Calculated properties

Mg2IrSb in P6_3/mmc | r2SCAN | bulk modulus 105 GPa